bare GaAs(110), O atom (in ClMoO2; bonded to Mo, and to Ga of the surface; one of 2 alike) of the adsorbed product of the step MoO2Cl2 → MoO2Cl* + Cl*, coverage 0.74 per nm² by r²SCAN on r²SCAN+rVV10 geometries (remark: the product may have lower forms) → Bader atomic charge q(O) in the electronic ground state -0.93 e
HZO (space group Pc), pair made of substitutional Al on the Hf site and substitutional Al on the Hf site, polar orthorhombic phase, Hf and Zr in alternate (001) planes, charge -2 by r2SCAN meta-GGA → q_Bader(O) for one atom 3.7 Å from the defect center (higher of 2 distinct values at this distance) -1.26 e, net atomic charge from Bader analysis for one Hf atom 4.3 Å from the center of the defect 2.64 e, net atomic charge from Bader analysis for one Zr atom 5.3 Å from the center of the defect 2.65 e
alpha-quartz SiO2 (space group P3221), Ge on Si's site next to interstitial K, charge +1 by r2SCAN meta-GGA → net atomic charge from Bader analysis for one O atom 1.6 Å from the center of the defect -1.47 e, net atomic charge from Bader analysis for one O atom 1.8 Å from the center of the defect -1.46 e, net atomic charge from Bader analysis for one O atom 2.1 Å from the center of the defect -1.45 e, net atomic charge from Bader analysis for one Si atom 2.7 Å from the center of the defect 3.25 e, net atomic charge from Bader analysis for one O atom 3.1 Å from the center of the defect -1.64 e, O Bader charge averaged over 2 atoms of the type with the lower signed value among 2 types 3.2 Å from the defect center -1.64 e
bare monoclinic HfO2(-111), surface O atom (bonded to Hf, and to Cl of the adsorbate; 1.2 Å above the adsorbate-free surface's top heavy atom) beside reacted ClF3 (split into ClF (on O) and 2 × F (on Hf)), coverage 0.76 per nm² by r²SCAN on r²SCAN+rVV10 geometries (remark: other products may be lower) → Bader atomic charge q(O) in the electronic ground state -0.86 e
TiN(001)/HfO2(010)/TiN(001) heterostructure with HfO2 in the monoclinic phase, O atom (bonded to 3 Hf at 2.10 to 2.21 Å and 1 Ti at 2.23 Å; 2.1 Å into the monoclinic HfO2(010) from the electrode's outer plane) in a stack by r2SCAN meta-GGA (remark: one small model of the interface; the stack has a lower, rebuilt form) → net atomic charge of O from Bader analysis of the ground state -1.39 e, on-site electron population difference, core-hole state minus ground state, in bands within ~1 eV of EF -0.01
zinc(II) oxide, substitutional Li on the Zn site, charge -1, atom: O with 3 Zn at 1.92 to 1.93 Å and 1 Li at 1.98 Å, 2.0 Å from the defect by r2SCAN meta-GGA → ground-state q_Bader(O) -1.29 e, defect-induced change in the Bader charge on oxygen -0.02 e
anatase (titania), Ti vacancy defect, charge -4, atom: O with 2 Ti at 1.79 to 1.80 Å, 2.3 Å from the defect by r2SCAN meta-GGA → ground-state q_Bader(O) -1.05 e, defect-induced change in the Bader charge on oxygen 0.11 e
tetragonal strontium titanium oxide, substitutional Zn on the Ti site, charge -2 by r2SCAN meta-GGA → O Bader charge (mean of 6 atoms, 2.0 Å from defect centre) -1.29 e, Sr Bader charge (mean of 4 atoms, 3.3 Å from defect centre) 1.62 e, Sr Bader charge (mean of 4 atoms, 3.4 Å from defect centre) 1.62 e, Ti Bader charge (mean of 6 atoms, 3.9 Å from defect centre) 2.28 e
OH/4H-SiC(0001) (1 OH on every top-layer Si), surface O atom (bonded to H and Si, and to Zr of the adsorbate; donating an H bond to O; level with the adsorbate-free surface's top heavy atom; one of 2 alike) beside reacted Zr(NMe2)4 (turned into C8H26N4Zr (with H2 from the slab, on O)), coverage 1.02 per nm² by r²SCAN on r²SCAN+rVV10 geometries (remark: an idealized termination; other products may be lower) → Bader atomic charge q(O) in the electronic ground state -1.48 e, Bader atomic charge q(O) in the core-hole final state, hole charge counted -0.90 e, peak-to-peak variation of the initial-state oxygen 1s shift among like atoms 0.20 eV
amorphous Al2O3 with 7.2 OH per nm², surface O atom (bonded to H and 2 Al; donating an H bond to O; 2.5 Å below the adsorbate-free surface's top heavy atom) beside intact adsorbed WOCl4, coverage 0.90 per nm² by r²SCAN on r²SCAN+rVV10 geometries (remark: one small patch, and a learned potential made the glass; the surface is metastable, as it has a lower form; a bond of the surface opens) → Bader atomic charge q(O) in the electronic ground state -1.58 e, Bader atomic charge q(O) in the core-hole final state, hole charge counted -0.93 e
clean Si-Co-Si trilayer-terminated CoSi2(111), O atom (bonded to 2 O) of intact adsorbed O3, coverage 0.91 per nm² by r²SCAN on r²SCAN+rVV10 geometries (remark: at best metastable, as a reacted form is lower) → Bader atomic charge q(O) in the electronic ground state -0.05 e, Bader atomic charge q(O) in the core-hole final state, hole charge counted -0.12 e, number of electrons gained by the adsorbate on core-hole formation from Bader analysis, which overestimates the charge transfer 1.00
a-InGaZnO4 (6.9 OH/nm²), O atom (in MoO2; bonded to Mo; accepting an H bond from O; one of 2 alike) of the adsorbed product of the step O-H* + O-MoO2Cl* → (O)2MoO2* + HCl (earlier: MoO2Cl2 binds at O-H and loses Cl as HCl), coverage 0.86 per nm² by r²SCAN on r²SCAN+rVV10 geometries (remark: one small patch, and a learned potential made the glass; the surface is metastable, as it has a lower form; the product may have lower forms) → Bader atomic charge q(O) in the electronic ground state -0.96 e, Bader atomic charge q(O) in the core-hole final state, hole charge counted -0.61 e, number of electrons gained by the adsorbate on core-hole formation from Bader analysis, which overestimates the charge transfer 0.41